DFT results

| formula | space group | case | functional | remark | result | experimental value |
|---|---|---|---|---|---|---|
| ordered SrHf0.5Ti0.5O3 | I4/m, tetragonal | (110) biaxial strain, ε = +2% | PBEsol+U | - | volume 13.1 Å³ per atom | - |
| Cd5ZnS5Se | P31m | - | PET-OMat-S (machine-learned potential) | - | volume 25.7 Å³ per atom | - |
| CoPd | P4/mmm | no spin | PBE | - | lattice constant a 2.674 Å; lattice constant c 3.618 Å; density 10.62 g/cm³; mean distance to the nearest neighbour 2.617 Å | - |
| Ca2TiTaO6 | P4/mmm | - | r²SCAN | doubtful: it includes the strain energy of another functional's geometry | energy of formation -3.27 eV per atom | - |
| SnTiBa2O6 | Fm-3m, cubic | keeping the Ba2ZrSnO6 lattice | PBE | without LO-TO splitting | top optical phonon 624 cm⁻¹ | - |
| ordered WS0.5Se1.5 | - | 2D slab | r²SCAN+rVV10 | - | energy of formation -0.62 eV per atom | - |
| NbNBr | Pmn21, orthorhombic | - | r²SCAN+D3(BJ) | - | lattice constant a 3.241 Å; lattice constant b 7.958 Å; lattice constant c 4.958 Å; density 4.852 g/cm³; mean distance to the nearest neighbour 2.130 Å; shortest distance from N to its first shell of neighbours 1.867 Å | - |
| ordered Al0.25Ga0.75P | P-43m, cubic | (001) biaxial strain, ε = -1.2% | PBE | - | volume 20.9 Å³ per atom | - |
| ReTaSe4 | P-6m2, hexagonal | under an applied pressure of 0.5 GPa | optB88-vdW | - | volume 21.8 Å³ per atom | - |
| Ni3Pd4 | R-3m, rhombohedral | AFM, alternating (11-20) planes | PBEsol | - | volume 12.9 Å³ per atom | - |
| R-Nb2O5 | C2/m | -2% biaxial strain in the (001) plane | LDA | - | energy relative to the unstrained cell 14.21 meV/atom; mean in-plane stress, positive in tension -8.264 GPa | - |
| AlYPAs | R3m, rhombohedral | - | PET-OMAD-S (machine-learned potential) | - | energy of formation -0.67 eV per atom | - |
| ordered In0.25Ga0.75Se | P3m1, trigonal | - | HSE06+D3(BJ) | - | calculated band gap 1.38 eV | - |
| V2Nb3N5 | Amm2, orthorhombic | - | PBEsol | - | longest distance from Nb to its first shell of neighbours 2.186 Å | - |
| Sc5AlN6 | C2/m | - | PBEsol | - | volume 10.8 Å³ per atom | - |
| B3PAsSb | P3m1 | - | PBEsol | - | calculated band gap 0.40 eV | - |
| AlBaGeH | P3m1, trigonal | - | GW (G0W0 from PBE) | - | calculated smallest direct gap 1.468 eV | - |
| CrMnNi2As2 | P-62m | +1% biaxial strain in the (0001) plane | PBEsol | - | density of states within about 0.4 eV of the Fermi level 0.639 states/eV per atom; spin polarisation near the Fermi level -10.78 %; largest spin moment on one atom 2.968 μB; energy relative to the unstrained cell 1.646 meV/atom; mean in-plane stress, positive in tension 2.147 GPa | - |
| MnAl | Pm-3m, cubic | - | SevenNet-l3i5 (machine-learned potential) | without LO-TO splitting | top optical phonon 305 cm⁻¹ | - |
| cubic perovskite yttrium monoaluminate | - | under an applied pressure of 5 GPa | PBEsol | - | lattice constant a 3.645 Å; density 5.622 g/cm³; mean distance to the nearest neighbour 1.973 Å; shortest distance from O to its first shell of neighbours 1.822 Å; longest distance from O to its first shell of neighbours 1.822 Å; change in volume -2.189 % | YAlO3 (Pnma) at ambient pressure: density = 5.37 g/cm³ (298 K, Ce-activated) |
| PbMnI4 | R-3m | - | PBE+D3(BJ) | - | elastic constant C33 22.99 GPa; elastic constant C44 6.30 GPa; largest spin moment on one atom 4.472 μB; Poisson's ratio (Hill average) 0.280 | - |
| TiHf2GeSi4 | Pm, monoclinic | uniaxial strain ∥ [010]: +2.4%, transverse dimensions constant | PBE | - | mean distance to the nearest neighbour 2.532 Å; shortest distance from Hf to its first shell of neighbours 2.712 Å; longest distance from Hf to its first shell of neighbours 3.160 Å | - |
| NbTaO5 | Cmmm, orthorhombic | - | PBE | - | energy of formation -2.68 eV per atom | - |
| gamma-indium(II) selenide | R3m, rhombohedral | uniaxially strained by +3% along [0001] | PBE+D3(BJ) | without LO-TO splitting | top optical phonon 222 cm⁻¹ | unstrained InSe (γ (3R), R3m): highest zone-centre phonon = 225 cm⁻¹ (single crystal, A1 nonpolar mode, Raman scattering) |